Computed values

crystal	system	theory	remark	adsorption energy, with more negative values meaning stronger binding [eV]
Ru(Me-amd)2(CO)2 adsorbed on Ru(10-15) precovered with 5.9 O per nm²	1.69 nm² cell, Me-amd: N,N'-dimethylacetamidinate	rev-vdW-DF2	this method missed its lab check on clean surfaces; the layer rearranges into a higher form than its reference, and a lower one may exist; the search may have missed a lower arrangement of the layer	-3.88